crystal & symmetry & theory & result \\
\hline
Pb2Ge2SeTe3 & Pmmm & PBEsol & volume 28.7 A^3/atom \\
Ge$_{7}$C & P3m1, #156 & revTPSS & average DOS within approximately ±0.2 eV of the Fermi level 0.079 states/eV per atom \\